DFT results

At the r²SCAN on r²SCAN+rVV10 geometries level, a Cl atom (bonded to La of the surface; accepting 4 H bonds from O; one of 2 alike) of reacted SiH2Cl2 (split into SiH2 (on O) and 2 × Cl (on La)) on hydroxylated hexagonal La<sub>2</sub>O<sub>3</sub>(0001) with a surface OH concentration of 10.0 × 10¹⁴ cm⁻² (coverage 0.83 per nm²) (remark: one of several forms of this termination; the surface is metastable, as it has a lower form; other products may be lower) shows a Bader charge of Cl (ground state) of -0.75 e.
At the r²SCAN on r²SCAN+rVV10 geometries level, a Cl atom (in Cl5W; bonded to W, and to Hf of the surface) of reacted WCl6 (split into Cl5W (on Hf and O) and Cl (on Hf)) on hydroxylated monoclinic HfO2(-111), with 2.3 terminal OH and 2.3 bridging OH per nm² (coverage 0.76 per nm²) (remark: other products may be lower) shows a Bader charge of Cl (ground state) of -0.59 e, a Bader charge of Cl (with the core hole, counting its charge) of 0.03 e and an adsorbate's gain of Bader electrons with the core hole (which overstates the charge transfer) of 0.15.